PET-OMat-S (machine-learned potential) predicts that a neutral Ga-on-Rh antisite defect (GaRh) (8-fold site) in Cr1 Ga3 Rh4 (R-3m, #166) (32-atom cell, from the pure elements) has an E_f of 1.69 eV. PBEsol predicts that neutral F at an interstitial site (F_{i}) in spinel copper cobaltite (28-atom cell, from the pure elements) has an E_f of 0.40 eV. r2SCAN+D3(BJ)-ATM gives a neutral Sr vacancy (VSr) (11-fold site) in strontium digermanide (SrGe2) (Pnma, #62) (24-atom cell, Ge-rich) an E_f of 2.60 eV. PET-OMat-S (machine-learned potential) gives a neutral Pt-on-Zr antisite defect (PtZr) in Ga2 Pd1 Pt1 Zr2 (P-6m2, #187) (36-atom cell, from the pure elements) an E_f of 1.17 eV. r2SCAN+SOC gives a neutral Mo-on-Nb antisite defect (MoNb) in Cu1 Mo4 Nb1 Pt2 (P-4m2, #115) (32-atom cell, from the pure elements) (remark: doubtful: it includes the strain energy of another functional's geometry) an E_f of 0.82 eV. PBEsol predicts that neutral Cu at an interstitial site (Cu_{i}) in Pb1 Se2 Sr1 (R-3m, #166) (28-atom cell, from the pure elements) has an E_f of 1.92 eV. HSE06 gives neutral interstitial Mg (Mg_{i}) in Cu1 Mg2 Sc2 (I4/mmm, #139) (25-atom cell, from the pure elements) (remark: doubtful: it includes the strain energy of another functional's geometry) an E_f of 2.32 eV. HSE06 gives a neutral Sc vacancy (VSc) (site 2 of 2) in S1 Sc6 Se5 (C2/m, #12) (36-atom cell, from the pure elements) (remark: doubtful: it includes the strain energy of another functional's geometry) an E_f of 1.15 eV. PBEsol predicts that neutral interstitial Li (Li_{i}) in K2 Li1 Sb1 (Cmcm, #63) (32-atom cell, from the pure elements) has an E_f of 0.79 eV. HSE06 predicts that a neutral Sn vacancy (VSn) (site 2 of 2) in a sheet of Hf1 Nb1 S8 Sn2 (36-atom cell, from the pure elements) (remark: doubtful: it includes the strain energy of another functional's geometry) has an E_f of 3.55 eV. HSE06 gives a neutral Mg-on-Y antisite defect (MgY) (site 1 of 2) in Mg1 S4 Y8 (C2/m, #12) (26-atom cell, from the pure elements) (remark: doubtful: it includes the strain energy of another functional's geometry) an E_f of 1.50 eV. rev-vdW-DF2 predicts that neutral interstitial Se (Se_{i}) in La5 Pb3 Se1 (P63/mcm, #193) (36-atom cell, from the pure elements) (remark: doubtful: it includes the strain energy of another functional's geometry) has an E_f of -1.40 eV. MACE-MPA-0 (machine-learned potential) gives neutral H at an interstitial site (H_{i}) in Bi1 P1 Sc2 (R-3m, #166) (28-atom cell, from the pure elements) an E_f of 0.42 eV. r²SCAN predicts that a neutral Zn vacancy (VZn) (6-fold site) in Mg1 O6 W1 Zn2 (R3, #146) (40-atom cell, from the pure elements) (remark: doubtful: it includes the strain energy of another functional's geometry) has an E_f of 5.43 eV. HSE06 predicts that a neutral Hf vacancy in Hf4CuSi (P4/mcc) (24-atom cell, from the pure elements) (remark: doubtful: it includes the strain energy of another functional's geometry) has an E_f of 3.28 eV. HSE06 gives a neutral Co vacancy (VCo) in Co1 Zn4 Zr1 (Pmma, #51) (24-atom cell, from the pure elements) (remark: doubtful: it includes the strain energy of another functional's geometry) an E_f of -0.46 eV. PBEsol predicts that a neutral Ta vacancy (VTa) (next to 8 Ta) in Rh1 Ta5 (Cmmm, #65) (36-atom cell, Ta-rich) has an E_f of 2.97 eV. optPBE-vdW gives a neutral Ta vacancy (VTa) in O7 Sr3 Ta2 (I4/mmm, #139) (24-atom cell, from the pure elements) (remark: doubtful: it includes the strain energy of another functional's geometry) an E_f of 3.99 eV. PET-OMat-S+D3(BJ) (machine-learned potential) gives neutral interstitial Cl (Cl_{i}) in ordered TiCl1.5Br1.5 (P-62m, #189) (24-atom cell, from the pure elements) an E_f of 0.04 eV. PET-OMat-S (machine-learned potential) gives a neutral Zn vacancy (VZn) in Au3 Y4 Zn1 (Pmm2, #25) (32-atom cell, from the pure elements) an E_f of 1.16 eV. TPSS predicts that neutral interstitial Al (Al_{i}) in Al5 Ti2 (I4/mmm, #139) (35-atom cell, Ti-rich) (remark: doubtful: it includes the strain energy of another functional's geometry) has an E_f of 3.26 eV. BEEF-vdW predicts that a neutral Ge vacancy (site 7 of 9) in Ge9Si2C (P3m1) (48-atom cell, from the pure elements) (remark: doubtful: it includes the strain energy of another functional's geometry) has an E_f of 1.35 eV. HSE06 predicts that a neutral C interstitial in Nb5Mo4Al (P4/mmm) (40-atom cell, from the pure elements) (remark: doubtful: it includes the strain energy of another functional's geometry) has an E_f of 0.55 eV. PET-MAD-S 1.6 (machine-learned potential) gives a neutral As vacancy (VAs) (site 2 of 2) in As2 In5 N2 Sb1 (Cm, #8) (30-atom cell, from the pure elements) an E_f of 1.07 eV.